DFT results

gas-phase negative ion formation via e⁻ + ReS2 → ReS⁻ + S by ωB97M-V//ωB97X-D3(BJ) (remark: not checked against measurements) → thermochemical threshold energy at 0 K 2.70 eV
gas-phase dissociative electron attachment e⁻ + SiMe2(SiMe3) → SiMe(SiMe3)⁻ + CH3 by PBE0-D3(BJ)//ωB97X-D3(BJ) (remark: not checked against measurements) → thermochemical threshold energy at 0 K 1.85 eV
gas-phase dissociative electron attachment e⁻ + VO(OMe)3 → V(OMe)3 + O⁻ by r2SCAN-D4//ωB97X-D3(BJ) (remark: not checked against measurements) → thermochemical threshold energy at 0 K 5.32 eV
gas-phase negative ion formation via e⁻ + C2H → CH⁻ + C, parent molecule: ethynyl radical by r2SCAN-D4//ωB97X-D3(BJ) (remark: not checked against measurements) → thermochemical threshold energy at 0 K 6.25 eV
dissociative ionization of gaseous NH2OH by electron impact to give NH2 + OH⁺ + 2 e⁻, parent molecule: hydroxylamine by B2GP-PLYP-D3(BJ)//ωB97X-D3(BJ) (remark: this method's mean absolute error is over its lab check's limit) → thermochemical threshold energy at 0 K 15.46 eV
gas-phase dissociative electron attachment e⁻ + SiMe3(NiPr2) → SiMe3⁻ + NiPr2 by ωB97M-V//ωB97X-D3(BJ) (remark: not checked against measurements) → thermochemical threshold energy at 0 K 3.11 eV
gas-phase dissociative ionization e⁻ + Hf(vinyl)Cl3 → Hf(vinyl)Cl2 + Cl⁺ + 2 e⁻ by PBE0-D3(BJ)//ωB97X-D3(BJ) (remark: not checked against measurements) → thermochemical threshold energy at 0 K 18.18 eV
gas-phase ion-pair formation e⁻ + AsH2(OSiMe3) → AsH(OSiMe3)⁺ + H⁻ + e⁻ by r2SCAN-D4//ωB97X-D3(BJ) (remark: not checked against measurements) → thermochemical threshold energy at 0 K 9.86 eV
gas-phase dissociative ionization e⁻ + FeCp(SiH3)(CO)2 → FeCp(SiH3)(CO) + CO⁺ + 2 e⁻ by r2SCAN-D4//ωB97X-D3(BJ) (remark: not checked against measurements; the double hybrid and the other functionals disagree) → thermochemical threshold energy at 0 K 16.21 eV
dissociative attachment process e + MoF3Cl2 → F⁻ + MoF2Cl2 in the gas phase by ωB97M-V//ωB97X-D3(BJ) (remark: not checked against measurements) → thermochemical threshold energy at 0 K 0.26 eV
the gas-phase dissociative electron attachment e⁻ + TeCl(NEtMe) → Te(NEtMe) + Cl⁻ by ωB97M-V//ωB97X-D3(BJ) (remark: not checked against measurements) → thermochemical threshold energy at 0 K -0.84 eV
the gas-phase dissociative ionization e⁻ + AsHF → AsH + F⁺ + 2 e⁻ by r2SCAN-D4//ωB97X-D3(BJ) (remark: not checked against measurements) → thermochemical threshold energy at 0 K 21.76 eV
gas-phase dissociative electron attachment e⁻ + SnF4(NCMe) → SnF3(NCMe) + F⁻, NCMe: acetonitrile by r2SCAN-D4//ωB97X-D3(BJ) (remark: not checked against measurements) → thermochemical threshold energy at 0 K 1.43 eV
gas-phase dissociative electron attachment e⁻ + InMe2(SMe) → InMe(SMe) + CH3⁻ by r2SCAN-D4//ωB97X-D3(BJ) (remark: not checked against measurements) → thermochemical threshold energy at 0 K 2.50 eV
AlF3⁺ + CO + 2e⁻ channel in electron ionization of gas-phase AlF3(CO) by ωB97M-V//ωB97X-D3(BJ) (remark: not checked against measurements; unsure, as CCSD(T) disagrees) → thermochemical threshold energy at 0 K 14.73 eV
gas-phase dissociative ionization e⁻ + Rh(acac)(chd) → Rh(chd)⁺ + acac + 2 e⁻, acac: acetylacetonato, chd: 1,3-cyclohexadiene by PBE0-D3(BJ)//ωB97X-D3(BJ) (remark: not checked against measurements) → thermochemical threshold energy at 0 K 10.22 eV